{"formula": "AlInB3N5", "sg": "Cm, monoclinic", "xc": "PBEsol", "mh* (harmonic average over directions) [mₑ]": 0.906, "GH [GPa]": 156.1, "E_Hill [GPa]": 390.7, "maximum zone-centre phonon frequency ω_max of the modelled cell [cm^-1]": 983.1, "mixing enthalpy with respect to Imm2 Al2B3N5 and Imm2 In2B3N5 [meV atom⁻¹]": 21.82, "Poisson's ratio (Hill)": 0.251}
{"formula": "Sn6Ge3Si5", "sg": "P1, triclinic", "case": "Al substituting for Sn (Al_Sn) (site 5 of 6), 1 in 12", "xc": "PBEsol", "remark": "doubtful", "DOS within ~0.4 eV of EF [states/eV per atom]": 0.117}
{"formula": "barium peroxide", "sg": "Pnma, orthorhombic", "case": "F substituting for O (F_O) (site 2 of 2), 1 in 16", "xc": "PBE", "net spin magnetic moment per cell [μ_B]": 1, "maximum local spin moment [μ_B]": 0.138}
{"formula": "LiRh2Si2", "sg": "P4/mbm", "case": "neutral Rh vacancy, 30-atom cell", "xc": "r2SCAN+SOC", "DOS within ~0.4 eV of EF [states/eV per atom]": 0.254}
{"formula": "CuPt-ordered GaP0.5As0.5", "sg": "R3m, rhombohedral", "case": "Te substituting for As (Te_As), 1 in 7", "xc": "PBE", "remark": "doubtful", "ΔE_sub [eV]": 0.98}
{"formula": "YNbO4", "sg": "P2/c", "case": "(001) surface, 7.9 Å film", "xc": "PBE", "remark": "doubtful: it includes the strain energy of another functional's geometry", "surface energy σ [J m⁻²]": 0.82}
{"formula": "(001) MnP-type iridium monosilicide surface", "sg": "Pnma, orthorhombic", "case": "12.5 Å film", "xc": "PBEsol", "DOS within ~0.2 eV of EF [states/eV per atom]": 0.456}
{"formula": "ZrTiC", "sg": "R3m", "case": "(11-20) surface, 6.4 Å film", "xc": "PBEsol", "work function φ [eV]": 3.04}